Calculations on N(CH3)2 on Ir(111) with rev-vdW-DF2 (remark: this method missed its lab check) yield an E_form (ref. CH4(g), NH3(g), H2(g)) of 1.17 eV.

With HSE06 (relaxed in HSE06), we obtain for a single F-for-O substitution in an amorphous oxide with cation composition In:Ga:Zn = 1:2:1 (at an O site originally bonded to Ga at 1.83 Å, Zn at 1.91 Å, Ga at 1.97 Å, Fermi level at the conduction band minimum, against ½F2 and ½O2) (remark: a learned potential made the glass; not checked against measurements; one site in one model; may include the glass's own relaxation) an E_f (q = +1) of -0.44 eV.

Calculations on hydrogen interstitial near the interface between monoclinic HfO2(001) and amorphous SiO2 (5.6 Å into the monoclinic HfO2 from interface 2, bonded to 1 O at charge +1, bonded to 3 Hf at charge -1, Fermi level at the VBM of monoclinic HfO2, against H2 molecules) with HISS (remark: one site in one model; the H stays a proton, with its electrons on the stack's own atoms; not checked against measurements) yield an E_f (q = 0) of 2.87 eV.

With RPBE//rev-vdW-DF2, we obtain for AlHCp adsorbed on Al/Co-terminated CoAl(110) (remark: the same calculation in rev-vdW-DF2 missed its lab check) a formation energy with Al(s), CH4(g) and H2(g) as reference states of 5.48 eV.

Calculations on PF2 adsorbed on Si-terminated tetragonal MoSi2(112) with rev-vdW-DF2 (remark: this method missed its lab check) yield an E_form (ref. HF(g), PH3(g), H2(g)) of -1.29 eV.

With HSE06 hybrid DFT, we obtain for F_i defect in amorphous Ga-Zn oxide, cation ratio Ga:Zn = 1:5 (at a site where it rests at charge -1 as a fluoride ion, with F bonded to Zn at 1.98 Å, Zn at 2.05 Å, Fermi level at the conduction band minimum, against ½F2) (remark: a learned potential made the glass; not checked against measurements; one site in one model) an E_f (q = -1) of -3.59 eV.

With r2SCAN+rVV10//rev-vdW-DF2, we obtain for HCOO on CO/Ru(0001) at a precoverage of 9.8 CO/nm² (1.02 nm² cell) (remark: the same calculation in rev-vdW-DF2 missed its lab check on clean surfaces) an E_form (ref. H2O(g), CH4(g), H2(g)) of 0.87 eV and an adsorption energy penalty vs. the clean surface (positive = weaker binding) of 0.14 eV.

Calculations on AlCpCl adsorbed on Al/Rh-terminated RhAl(110) with RPBE//rev-vdW-DF2 (remark: the same calculation in rev-vdW-DF2 missed its lab check; some starts fell apart, so it may be short-lived) yield a formation energy w.r.t. Al(s) + CH4(g) + HCl(g) + H2(g) of 4.29 eV.

With RPBE//rev-vdW-DF2, we obtain for Mo((CH3)3CN)2(N(CH3)2) adsorbed on Mo(321) (remark: the same calculation in rev-vdW-DF2 missed its lab check) a formation energy w.r.t. Mo(s) + CH4(g) + NH3(g) + H2(g) of 8.47 eV.

With HSE06 (relaxed in HSE06), we obtain for interstitial F in amorphous In-Ga-Zn oxide (In:Ga:Zn = 5:1:3) (at a site where it rests at charge -1 as a fluoride ion, with F bonded to In at 2.14 Å, Zn at 2.21 Å, Fermi level at the conduction band minimum, against ½F2) (remark: a learned potential made the glass; not checked against measurements; one site in one model) an E_f (q = -1) of -2.80 eV.

Calculations on an interstitial H atom near the interface of Al0.5Ga0.5N strained in-plane to GaN(0001) (5.3 Å into the GaN from interface 1, the Ga face, (0001), of GaN against Al0.5Ga0.5N, bonded to 1 N at charge +1, bonded to 3 Ga at charge -1, Fermi level at the VBM of GaN, against H2 molecules) with r2SCAN meta-GGA (remark: one site in one model; not checked against measurements) yield an E_f (q = +1) of -0.16 eV, an E_f (q = 0) of 2.93 eV and an E_f (q = -1) of 4.42 eV.

With r2SCAN+rVV10//rev-vdW-DF2, we obtain for atomic Ni adsorbed on Al/Ni-terminated NiAl(110) precovered with 6.4 O per nm² (0.94 nm² cell) (remark: the same calculation in rev-vdW-DF2 missed its lab check on clean surfaces; the search may have missed a lower arrangement of the layer) a formation energy with respect to Ni(s) of 1.28 eV and an adsorption energy penalty vs. the clean surface (positive = weaker binding) of 0.08 eV.

Calculations on AlClF on Al-terminated Al3Ta(110) with r2SCAN+rVV10//rev-vdW-DF2 (remark: the same calculation in rev-vdW-DF2 missed its lab check) yield a formation energy w.r.t. Al(s) + HCl(g) + HF(g) + H2(g) of -3.64 eV.

With DD-PBE0, we obtain for a single F-for-O substitution in an amorphous oxide with cation composition In:Ga:Zn = 1:1:2 (mean over sites, Fermi level at the conduction band minimum, against ½F2 and ½O2) (remark: a learned potential made the glass; not checked against measurements) an E_f (q = +1) of -0.24 eV.

Calculations on Rh(CH3C(O)CHC(CH2)O)(CO)2* on Rh(211) with rev-vdW-DF2 (remark: this method missed its lab check) yield a formation energy w.r.t. Rh(s) + CH4(g) + H2O(g) + H2(g) of 5.89 eV.

With optB88-vdW//rev-vdW-DF2, we obtain for Ta(NH3)Cp(CO)2 adsorbed on N-terminated ε-TaN(10-11) (remark: the same calculation in rev-vdW-DF2 missed its lab check; a bond is so stretched that an adsorbate may be little more than its pieces; a pose with a barely broken bond is lower; some starts fell apart, so it may be short-lived) a ΔE_form, energy zero set by solid Ta and CH4, H2O, NH3 and H2 gases of 3.83 eV.